DFT results

Formula	Symmetry	System	Functional	Remark	Result
rhombohedral BaHfS3 (barium hafnium sulfide)	R-3c	(10-10) surface plane, 4.1 Å thin film	DFT (r2SCAN)	-	IP 6.44 eV
monoclinic Ag7Pt5	Pm	V_Pt^{0} center (site 1 of 5), in the silver-rich limit, using a cell of 36 atoms	hybrid DFT (HSE06)	doubtful: it includes the strain energy of another functional's geometry	E_form 1.52 eV
BaZrO3	I4/mcm	Re substituting for Zr, 1 in 6	DFT (r2SCAN)	-	unit-cell edge length a 5.910 angstrom; cell length c 8.358 angstrom; average distance from the dopant site to its 6 nearest neighbors 2.043 angstrom; change in average atomic volume -1.817 %
monoclinic Cs3PSe2S	Cm	-	SevenNet-0 (machine-learned potential)	-	average volume per atom 40.4 Å^3/atom
Co4Fe3Ni	P-6m2	-	SevenNet-l3i5 (machine-learned potential)	-	modulus of rigidity (Hill average) 67.88 GPa; E_Hill 181.2 GPa; single-crystal elastic constant C11 280.6 GPa; single-crystal elastic constant C12 176.4 GPa; single-crystal elastic constant C13 108.8 GPa; single-crystal elastic constant C33 301.5 GPa
TiAuAl	I4mm	In substituting for Al, 1 in 9	OFR2	doubtful: it includes the strain energy of another functional's geometry	substitutional energy 0.74 eV
rhombohedral Cr4SrSe8	R-3m	vanadium-for-Cr substitution (site 1 of 2), 1 of 8 replaced	hybrid DFT (HSE06)	-	net μ_spin per cell 19.89 μB; largest on-site spin moment 3.028 μB
(010)-oriented orthorhombic Ni4Pt3Fe surface	Immm	9.4 Å thin film	hybrid DFT (HSE06)	-	total magnetic moment per atom 1.03 μB per atom
(110)-oriented tetragonal Ni2PtCoFe2 surface	P4mm	5.5 Å thin film	DFT (r2SCAN)	doubtful: it includes the strain energy of another functional's geometry	surface energy γ 2.26 J m⁻²
Pb3CdTe4	R-3m	(11-20) surface, 11.2 Å film	DFT (r2SCAN)	-	nearest-neighbor distance averaged over all atoms 2.979 angstrom; height difference between the highest and lowest nuclei in the film 9.335 angstrom; minimum atomic pair distance r_min 2.769 angstrom
CaAl2S2Se2	Cccm	neutral Al interstitial, 56-atom cell	PBEsol+D3(BJ)	-	net μ_spin per cell 1 μB; largest on-site spin moment 0.114 μB
A15 trivanadium silicide	-	Cr_Si center, 1 of 8 replaced	DFT-PBEsol	-	DOS within ~0.4 eV of E_F 1.145 states/eV per atom
trigonal VCl3 (vanadium(III) chloride)	P-31m	-	r²SCAN+D3(BJ)	-	largest on-site spin moment 1.815 μB
hexagonal Ag7PtPd	P-6	-	EAM (force field)	-	modulus of rigidity (Hill average) 32.95 GPa; E_Hill 90.15 GPa; maximum phonon frequency at Γ (simulation cell) 174.0 cm-1; formation energy referenced to the P-62m phases of Pd2Ag7 and Pt2Ag7 -0.246 meV per atom; Hill-averaged Poisson ratio 0.368; longitudinal wave velocity of the polycrystalline aggregate 3.666 km/s
(110)-oriented tetragonal Pt4IrSc5 surface	P4/mmm	9.3 Å thin film	hybrid DFT (HSE06)	-	work function φ 3.79 eV
tetragonal NbZr4C4	I4/m	-	MGGAC	-	calculated energy gap 0.00 eV
(10-11)-oriented rhombohedral Cu3Si2 surface	R-3m	4.6 Å thin film	DFT (r2SCAN)	-	nearest-neighbor distance averaged over all atoms 2.343 angstrom; height difference between the highest and lowest nuclei in the film 3.617 angstrom; minimum atomic pair distance r_min 2.292 angstrom
(11-20)-oriented rhombohedral In2AgSr surface	R-3m	9.3 Å thin film	hybrid DFT (HSE06)	-	DOS within ~0.2 eV of E_F 0.394 states/eV per atom
rhombohedral Al3PtTa2	R-3m	N_i^{0} center, 24-atom host supercell	r²SCAN+D3(BJ)-ATM	-	DOS within ~0.4 eV of E_F 0.348 states/eV per atom
hexagonal Nb4BC7	P-6m2	-	HISS	-	calculated energy gap 0.00 eV
monoclinic Al5Mg7Sr	Cm	V_Mg^{0} center (next to 5 Al, 5 Mg and 2 Sr), 26-atom supercell, elemental reference states	DFT (r2SCAN)	-	E_form 0.86 eV
(10-11)-oriented hexagonal Ni6HfGe6 surface	P6/mmm	11.4 Å thin film	BEEF-vdW	-	work function φ 4.90 eV
(100)-oriented tetragonal CdK2GeO4 surface	I-4	14.7 Å thin film	DFT (r2SCAN)	-	IP 5.83 eV
L12 TiPt3	Pm-3m	Nb substituting for Ti, 1 in 8	r²SCAN+SOC	-	DOS within ~0.4 eV of E_F 0.844 states/eV per atom
Ca4AsBiO	I4mm	H substituting for O, 1 in 5	DFT-PBEsol	doubtful: the moment doesn't fit the electron count, so bands are partly filled on this k-mesh	net μ_spin per cell 0.852 μB; largest on-site spin moment 0.069 μB
monoclinic Pt3PdSi8	C2/m	-	hybrid DFT (HSE06)	doubtful: the k-mesh, or the interpolation on it, may be too coarse	DOS within ~0.4 eV of E_F 0.251 states/eV per atom
trigonal PtSn2Se6	P-31m	sheet, thickness of 4 layers	DFT (LDA)	-	IP 6.02 eV
SnLa2Se5	-	(100) film, thickness ≈ 12 Å, indices referred to the ordered cell	DFT (r2SCAN)	doubtful	work function φ 5.37 eV
monoclinic Zn4MgSeTe4	Cm	-	RS-DDH	-	calculated energy gap 1.63 eV
(010)-oriented orthorhombic BiInO4 surface	Cmmm	10.6 Å thin film	DFT (LDA)	-	CBM depth below vacuum 7.49 eV
tetragonal YLa6Se8	I4/mmm	V_Se^{0} center (6-fold site), 30-atom supercell, elemental reference states	DFT-PBEsol	-	E_form 4.64 eV
RbTlI2	R3m	(11-20) surface, 9.8 Å film	hybrid DFT (HSE06)	-	calculated direct gap E_g,dir 3.774 eV